Calculated properties

LAK + Boltzmann transport with a constant mean free path gives NiTaTe₂ [Pmna] (r2SCAN-relaxed structure, c < b < a) (remark: not checked against measurements; without dispersion, so weakly bound layers or chains may lie too far apart) a transverse orbital magnetoresistance Δρ/ρ (averaged over three axes, with field times mean free path at 100 T nm) of 2.8 %, a transverse orbital magnetoresistance Δρ/ρ (averaged over three axes, with field times mean free path at 1000 T nm) of 64 %, a longitudinal orbital magnetoresistance Δρ/ρ (averaged over three axes, with field times mean free path at 100 T nm) of 0.68 % and a longitudinal orbital magnetoresistance Δρ/ρ (averaged over three axes, with field times mean free path at 1000 T nm) of 11 %.

DFT (LDA) gives Sc-doped polar orthorhombic Hf₀.₅Zr₀.₅O₂ (Pca2₁) with Sc on 6.25% of cation sites and charge-compensating vacancies on 1.56% of O sites ((111) growth plane, -2% biaxial strain, disorder represented by a single quasi-random Hf₁₅Zr₁₅Sc₂O₆₃ supercell) (remark: not checked against measurements) a mean static permittivity (at fixed strain) of 21.8, a static permittivity normal to the film (at fixed strain) of 22.4, a mean optical permittivity of 5.29, a static permittivity along the long axis a (at fixed strain) of 19.0, a static permittivity along b (at fixed strain) of 22.9 and a static permittivity along the polar axis c (at fixed strain) of 23.6.

ωB97M-V//ωB97X-D3(BJ) predicts that gaseous RuI(CO)2 (name: dicarbonyliodoruthenium) (remark: not checked against measurements; probably a little low, as the bonds to iodine come out too short) has a vertical electron affinity of 2.42 eV and an anion vertical detachment energy of 2.84 eV.

HSE06-D3(BJ)//r2SCAN+rVV10 with a ωB97M-V cluster correction gives the etch step (*O)3Si(CH3) + HF(g) + NH3(g) → (*O)3SiF + CH4(g) + NH3(g) (HF replacing CH3, with NH3 as the proton's relay) on a-SiO₂ with Si-CH₃ species at an areal density of 4.1 nm⁻² (initial d(Si-O) = 1.62, 1.64, 1.67 Å and d(Si-C) = 1.85 Å at the reacting Si, 1.85 Å bond broken, cell area 1.45 nm²) (remark: not checked against measurements; may include the release of crowding strain; one patch of a glass that a learned potential made; one site of one small amorphous model) a reaction energy (from the separated reactants to the separated products) of -1.61 eV, a reaction energy (from the separated reactants to the adsorbed products, before desorption) of -2.07 eV and a desorption energy of both gaseous products of 0.46 eV.